DFT results

* AlN, zirconium–vacancy complex (Zr_Al–V_Al), charge 0, spin 1, about Cs symmetry, nucleus: Zr with 5 N at 1.95 to 2.57 Å, part of the defect, 4.27 Å from the atom with the most spin: DD-PBE0 on HSE06 geometries (remark: the isotropic part is numerically unsure by about 3 MHz; the isotropic part lacks core polarization) isotropic ⁹¹Zr HFCC 0.70 MHz
* gas-phase insertion reaction of GeH2 with SiCl4 giving GeH2ClSiCl3: ωB97X-D3(BJ) molar reaction entropy ΔrS at T = 298 K and p = 1 bar -134.8 J/(mol K), ΣZPE(products) − ΣZPE(reactants) 13.9 kJ mol⁻¹
* polar orthorhombic (Pca21) Hf0.5Zr0.5O2 with Zn on 6.25% of the cation sites and W on 6.25% of the cation sites, stress-free, one quasi-random Hf14Zr14Zn2W2O64 cell: DFT (PBEsol) (remark: not checked against measurements) bulk modulus (Voigt–Reuss–Hill average) 195 GPa, polycrystalline shear modulus in the Hill approximation 96 GPa
* Hf0.5Zr0.5O2 (polar orthorhombic Pca2₁) doped with Pr on 12.5% of the cation sublattice and charge-balanced by vacancies on 3.12% of O sites, unstressed, disorder represented by a single Hf14Zr14Pr4O62 quasirandom cell: r²SCAN+rVV10 effective coordination of Pr atoms 6.8, average length of bonds to Pr 2.379 angstrom, effective coordination of Hf atoms 6.5, average length of bonds to Hf 2.124 angstrom, effective coordination of Zr atoms 6.5, average length of bonds to Zr 2.144 angstrom